Nb2O5 [Pmma], +1% biaxial strain in the (001) plane
functional: DFT (r2SCAN)
electron effective mass: 0.57 electron masses
measured: unstrained Nb2O5 (phase not stated): electron mass 3 m_e (density-of-states)

PbS [R3m]
functional: rVV10
electron effective mass: 0.83 electron masses
measured: PbS (Fm-3m): electron mass 0.16 m_e (300 K, n-type, 1-17e17 cm-3, apparent Faraday mass assuming spherical energy surfaces, Faraday rotation)

ordered ZnS₀.₂₅Se₀.₇₅ [Amm2]
functional: DFT (r2SCAN)
electron effective mass: 0.14 electron masses

C₉H₅N [P1̄]
functional: r2SCAN+D3(BJ)
remark: doubtful
electron effective mass: 2.09 electron masses